When Al(Ga) in intermetallic NbAgGa2 (P4/mmm) (substituted fraction x = 1/16) is calculated with DFT (PBEsol), the ΔE_sub is -0.09 eV.

When a neutral Zr vacancy (site 1 of 2) in ZrTiN2 (P-3m1) (48-atom cell) is calculated with DFT (PBEsol), the density of electronic states g(E) within roughly 0.4 eV on either side of the Fermi level is 0.345 states/eV per atom.

We ran r2SCAN meta-GGA on V3SeS3 (Cm) and found that its mean atomic volume is 17.2 Å³/atom.

We ran r2SCAN meta-GGA on Na(Sr) in strontium ruthenium zinc oxide Sr2RuZnO6 (C2/m) (substituted fraction x = 1/8) and found that its lattice parameter along the a axis is 9.596 Å, its b-axis lattice constant is 5.540 Å, its c-axis length is 5.605 Å, its avg. dopant–NN distance (12 neighbors) is 2.806 Å and its relative change in mean atomic volume is -0.862 %.

When the strontium palladium gallium silicide SrPdGa2Si (C2) is calculated with r2SCAN+SOC, the density of electronic states g(E) within roughly 0.4 eV on either side of the Fermi level is 0.314 states/eV per atom.

When a (110)-oriented surface of intermetallic Hf5Zn3 (P4/mmm) (slab thickness = 11.3 Å) is calculated with HSE06 hybrid DFT, the work function φ is 4.31 eV.

We ran r2SCAN meta-GGA on a (110)-oriented surface of intermetallic Mg5Rh4Pd (P4/mmm) (slab thickness = 4.4 Å) and found that its work function φ is 3.81 eV.

We ran r2SCAN meta-GGA on a (001)-oriented surface of intermetallic Cr3Co (Cmcm) (slab thickness = 4.0 Å) (remark: doubtful) and found that its density of electronic states g(E) within roughly 0.2 eV on either side of the Fermi level is 0.918 states/eV per atom, its near-E_F spin polarization is 38.10 % and its maximum atom-resolved spin moment is 2.812 Bohr magnetons.

We ran r2SCAN meta-GGA on intermetallic Fe2PdNi5 (Pbam) and found that its magnetic moment is 1.27 μ_B/atom.

We ran DFT (PBEsol) on Sb(Al) (6-fold site) in δ-Al3Ni2 (P-3m1) (substituted fraction x = 1/18) (remark: doubtful) and found that its ΔE_sub is 1.21 eV.

We ran HSE06 hybrid DFT on a sheet of CoCl3 (P-31m) (4 layers) and found that its computed bandgap is 3.38 eV.

When Re(Pd) (site 2 of 2) in D022 TaPd3 (I4/mmm) (doped with 16.7% rhenium) is calculated with WC, the density of electronic states g(E) within roughly 0.4 eV on either side of the Fermi level is 0.818 states/eV per atom.

When LaZnAsN (P6_3mc) is calculated with r2SCAN meta-GGA, the formation energy is -0.87 eV atom⁻¹.

When hafnium diselenide (HfSe2) (C2/m) is calculated with PET-OMat-S+D3(BJ) (machine-learned potential), the bulk modulus B_0 is 33 GPa.

We ran HSE06 hybrid DFT on the (010) surface of CaMg3Zn (P21/m) (4.3 Å film) (remark: doubtful: it includes the strain energy of another functional's geometry) and found that its surface energy σ is 0.73 J m-2.

We ran rev-vdW-DF2 on neutral V(Sn) (site 1 of 3) in indium tin sulfide In2Sn3S7 (P2_1/m) (48-atom cell, μ_i = μ_i(pure element)) (remark: doubtful: it includes the strain energy of another functional's geometry) and found that its energy of formation is 1.90 eV.

We ran DFT (PBEsol) on Ag3Pt2Cu3 (C2/m) and found that its formation energy is 0.03 eV atom⁻¹.

When Al2SiO5 (P-1) is measured, the formation enthalpy is -2589.5 kJ/mol (kyanite, 298 K). When kyanite (Al2SiO5) (P-1) is calculated with SevenNet-0 (machine-learned potential), the formation energy is -2.96 eV atom⁻¹.

We ran DFT (PBEsol) on a (110)-oriented surface of intermetallic Ti4CoZn3 (P4/mmm) (slab thickness = 8.5 Å) and found that its magnetic moment is 0.27 μ_B/atom.

We ran DFT (PBEsol) on neutral V(B) (site 2 of 2) in ordered In0.5Al1.5BP3 (P1) (24-atom cell, μ_i = μ_i(pure element)) and found that its energy of formation is 0.62 eV.

We ran HSE12 on the (110) surface of Ag2HgGeS2Te2 (Fmm2) (9.0 Å film) (remark: doubtful: the cells may differ in a second way, such as a distortion that only some of them made, so their differences needn't come from the stated change) and found that its computed bandgap is 1.98 eV.

When CuZn3Ga (Cmcm) is calculated with optPBE-vdW (remark: doubtful: it includes the strain energy of another functional's geometry), the formation energy is 0.01 eV atom⁻¹.

When a (10-11)-oriented surface of intermetallic RuRh4 (R-3m) (slab thickness = 6.9 Å) is calculated with DFT (PBEsol), the surface energy σ is 2.91 J m-2.

When intermetallic Pt2AgSn4 (R-3m) is calculated with r2SCAN meta-GGA, the density of electronic states g(E) within roughly 0.4 eV on either side of the Fermi level is 0.344 states/eV per atom.